Simulation summary

When a nickel interstitial (Ni_i) in Nb3Co3Ni17P6 (R3m, #160) is calculated with r²SCAN, the E_b of one added Ni atom is -1.69 eV, the relaxation volume Ω_rel of an interstitial nickel atom is 7.6 Å^3 and the M_tot(host cell + one Ni atom) − M_tot(host cell) is 4.7 Bohr magnetons.

We ran r²SCAN+D4 on bromine(I) chloride (P3121, #152) and found that its D_calc is 3.15 g/cm^3 and its energy relative to the most stable decomposition products is 22 meV atom⁻¹.

When BaLaAgTe3 (Cmcm) is calculated with r²SCAN, the optical dielectric constant is 7.39, the wavenumber of the lowest optical phonon at the Γ point is 30 cm⁻¹, the highest phonon frequency at Γ with the non-analytical term correction is 156 cm⁻¹ and the mean infrared-active phonon frequency is 72 cm⁻¹.

We ran GGA-PBEsol on NbN (R-3m) and found that its net magnetic moment μ is 0.00 μB/atom.

When MgMoPt (F-43m, #216) (wavelength: 633, thickness: 10) is calculated with GGA-PBE, the minimum plasma frequency over polarization directions is 3.49 eV, the reflectance (633 nm) is 70 %, the plasmonic figure of merit −ε′/ε″ at 633 nm is 0.53, the lightness in CIE L*a*b* colour space is 87, the CIELAB a* is -4 and the CIELAB b* is 18.

When NiCuAl2Si2 (R3m) is calculated with r²SCAN, the ΔE_f is -0.34 eV atom⁻¹.

We ran GGA-PBE on ScMgIn4 (P4/mmm, #123) (wavelength: 300, thickness: 10) and found that its CIE 1976 a,b chroma is 3, its solar absorptance of a flat surface is 25 %, its daylight transmittance at a film thickness of 10 nm is 18 %, its width of the hyperbolic energy window is 0.00 eV and its polarization-dependent reflectance difference (300 nm) is 4 points.

We ran r²SCAN on Pa2CN (P4/mmm) and found that its ΔE_f is -1.20 eV atom⁻¹.